crystal & symmetry & system & method & remark & common logarithm of the vacancy content per matrix atom that puts half of the He in He–vacancy complexes at 100 °C & common logarithm of the vacancy content per matrix atom that puts half of the He in He–vacancy complexes at 400 °C & common logarithm of the vacancy content per matrix atom that puts half of the He in He–vacancy complexes at 800 °C \\
\hline
wolfram (W) & Pm-3n & bound vacancy–helium pair, the lowest of the inequivalent W sites & r2SCAN+rVV10 on rescaled r2SCAN geometries & not checked against measurements & -53.2 & -29.0 & -17.8 \\
tantalum(IV) carbide (TaC) & Fm-3m & bound He–vacancy pair, with the vacancy on the C site, & RPBE on rescaled r2SCAN geometries & not checked against measurements & -29.7 & -17.1 & -11.3 \\